crystal  space group  system  functional  remark  result
Al2CaZn2  No. 139  -  rev-vdW-DF2  -  density of states N(E) averaged over approximately E_F ± 0.4 eV 0.344 states/eV per atom
AuMn2N  No. 166  neutral Mn vacancy defect, 28 atoms per supercell, pure elements as reference  r2SCAN meta-GGA  -  E_form 1.42 eV
ordered YSc1.5In0.5N3  No. 99  In-site Cd, site fraction 1/4  DFT-LDA  doubtful: it includes the strain energy of another functional's geometry  substitutional energy 1.05 eV
AlZnZr2  -  thin film exposing the (100) face, ~11 Å slab cut parallel to {110} of the tetragonal parent structure, with Tl occupying the outermost Al sites  DFT (PBEsol)  -  WF 3.90 eV
Ni2Pt5Si  No. 55  neutral Pt vacancy defect (next to 4 Ni, 6 Pt and 2 Si), 32-atom supercell  DFT (PBEsol)  -  density of states N(E) averaged over approximately E_F ± 0.4 eV 1.133 states/eV per atom; spin polarisation near the Fermi level -20.14 %; net spin magnetisation per cell 5.115 μ_B; maximum site-projected spin moment 0.475 μ_B
CaFeNiSi2  No. 119  neutral Si vacancy defect, 45 atoms per supercell, pure elements as reference  HSE06 hybrid DFT  doubtful: it includes the strain energy of another functional's geometry  E_form -3.02 eV
ordered Ir4Mg2.5Cd0.5Si  No. 38  -  r2SCAN meta-GGA  -  cell volume per atom 14.3 Å³ per atom
GeHfO8Sn2  No. 65  -  r2SCAN meta-GGA  -  enthalpy of formation -2.28 eV per atom
TcPdO4  P21/c  -  SevenNet-0 (machine-learned potential)  -  cell volume per atom 11.3 Å³ per atom
B6TaTi2  No. 162  neutral Ta-on-Ti antisite defect, 54 atoms per supercell, pure elements as reference  DFT (PBEsol)  -  E_form 1.19 eV
Mg6SrZn4  No. 187  Mg-site Pb (12-fold site), site fraction 1/18  HSE03  -  density of states N(E) averaged over approximately E_F ± 0.4 eV 0.338 states/eV per atom
calcium metaplumbate(001) surface  No. 62  5.7 Å slab  r2SCAN+rVV10  -  computed E_g^dir 1.401 eV